Simulation summary

According to r²SCAN, Nb4Na13O17 (P-1) has a G of 46 GPa and a Young modulus of 114 GPa.

At the r2SCAN+U level, V3ScSr8O16 (P-1) shows a G of 77 GPa and a Young modulus of 194 GPa.